Simulation summary

transition-state theory on r²SCAN+rVV10 gives the reaction [C2H5S2]* + HfCl4 → Cl* + [C2H5S2]HfCl3 at a full inhibitor layer of 1,2-ethanedithiol (bound by ethanedithiol + OH* → C2H5S2* + H2O; 3.3 per nm²) on a-HfO2 with a surface OH coverage of 6.7 per nm² (surface cell area 1.19 nm², p = 10 Pa) (remark: not checked against measurements; an unconfirmed saddle; one patch of a glass that a learned potential made; the separated products may be too high; with estimated vibrations) a log10 of the net rate per site in s⁻¹, ignoring competing reactions (150 °C) of 4.1, a log10 of the net rate per site in s⁻¹, ignoring competing reactions (250 °C) of 3.9 and a log10 of the net rate per site in s⁻¹, ignoring competing reactions (350 °C) of 3.3.